Calculated properties

## Zr3SSeTe4 [P3m1], +2% biaxial strain in the (0001) plane
HSE results
theoretical band gap: 0.0 eV

## monoclinic ordered Sc0.25In0.25Al0.5N [C2/m], under biaxial strain of +1% in the (001) plane
BLYP results
theoretical band gap: 1.9 eV

## BSiPN4 [R3]
MS2 results
theoretical band gap: 4.7 eV

## Pt3Rh [Pm-3m], on the lattice of Mn3Rh
r²SCAN results
theoretical band gap: 0.0 eV

## trigonal AlSiP [P3m1], under biaxial strain of -3% in the (0001) plane
PBEsol+D3(BJ) results
theoretical band gap: 0.4 eV

## tetragonal BaPb3O4 [I4mm], under uniaxial strain of -0.75% in the [100] direction
r2SCAN+rVV10 results
theoretical band gap: 2.2 eV

## trigonal In2Bi2Se5 [P-3m1]
r2SCAN+D3(BJ) results
theoretical band gap: 0.0 eV

## orthorhombic YLuO3 [Pnma]
HISS results
theoretical band gap: 7.0 eV

## rhombohedral MnRu2Al [R-3m]
DFT-LDA results
theoretical band gap: 0.0 eV

## Sr2YAgSe4 [P2/m], at 8 GPa
r²SCAN results
theoretical band gap: 0.7 eV

## ScInGa2N4 [P2/m]
rev-vdW-DF2 results
theoretical band gap: 0.7 eV

## tetragonal YZnSn2 [P4/nmm], under biaxial strain of +0.5% in the (001) plane
TM results
theoretical band gap: 0.0 eV

## hexagonal LaCuTe [P-6m2], using the LaPdTe cell parameters
DFT-LDA results
theoretical band gap: 0.0 eV

## ScBi5Ga2O2 [I4/mmm]
HSE results
theoretical band gap: 0.0 eV

## dolomite-type BaB2SnO6
GGA-PBEsol results
theoretical band gap: 3.8 eV

## rhombohedral Au2SiSb [R3m], using the Au2GaSb cell parameters
HISS+SOC results
theoretical band gap: 0.0 eV

## Pt2ZrS4Te2 [P3m1]
HSE results
theoretical band gap: 0.0 eV

## rhombohedral Ba3P2Se8 [R-3m]
HSE results
theoretical band gap: 1.4 eV

## trigonal GeTe2 [P3_121]
HSE results
theoretical band gap: 0.9 eV
lab value: GeTe2 (phase not stated): optical gap 0.82 eV (film, annealed at 100 °C, partly crystallised, Tauc plot)

## hexagonal SrPt3Ga2 [P6/mmm]
HSE results
theoretical band gap: 0.0 eV

## rhombohedral Ti2SbS [R3m]
HSE results
theoretical band gap: 0.0 eV

## monoclinic Ba2La2O2SeS2 [C2/m]
DSH+SOC results
theoretical band gap: 3.7 eV

## trigonal Mg3Zn3S2Te4 [P3m1], using the Cd3Zn3S2Te4 cell parameters
HSE results
theoretical band gap: 1.4 eV

## orthorhombic BaSrPdAg [Amm2], under biaxial strain of +2% in the (001) plane
vdW-DF-cx results
theoretical band gap: 0.0 eV